DFT results

compound	space group	case	method	remark	result
monoclinic PdS4Sb2	P21/c	hole transport	HSE06 with spin–orbit coupling	-	thermoelectric power (TEP) at 900 K with doping of 1e+18 per cubic centimetre 589 μV/K; thermoelectric power (TEP) at 900 K with doping of 1e+19 per cubic centimetre 393 μV/K; thermoelectric power (TEP) at 900 K with doping of 1e+20 per cubic centimetre 205 μV/K; thermoelectric power (TEP) at 900 K with doping of 1e+21 per cubic centimetre 72 μV/K
AlSb	P42/mnm	holes	HSE06 with spin–orbit coupling	-	thermoelectric power (TEP) at 300 K with doping of 1e+18 per cubic centimetre 369 μV/K; thermoelectric power (TEP) at 300 K with doping of 1e+19 per cubic centimetre 193 μV/K; thermoelectric power (TEP) at 300 K with doping of 1e+20 per cubic centimetre 90 μV/K; thermoelectric power (TEP) at 300 K with doping of 1e+21 per cubic centimetre 28 μV/K
monoclinic Ba2GaGeN	P21/m	hole transport	r2SCAN with spin–orbit coupling	The undoped crystal's own electrons and holes change the coefficient by 10 μV/K or more up to 10¹⁹ per cm³ at 300 K, up to 10²⁰ at 600 K and up to 10²⁰ at 900 K, and the second set's often at heavier doping and lower temperature too. Those values hang on the gap, and on giving electrons and holes the same relaxation time. r2SCAN usually makes a gap too narrow. HSE06 gives these bands a gap of 0.37 eV	thermoelectric power (TEP) at 600 K with doping of 1e+18 per cubic centimetre 84 μV/K; thermoelectric power (TEP) at 600 K with doping of 1e+19 per cubic centimetre 121 μV/K; thermoelectric power (TEP) at 600 K with doping of 1e+20 per cubic centimetre 155 μV/K; thermoelectric power (TEP) at 600 K with doping of 1e+21 per cubic centimetre 51 μV/K
DyMgSn	I4/mmm	-	r2SCAN meta-GGA	-	phonon energy at which the cumulative resistivity at 77 K reaches 50% of its total 14 meV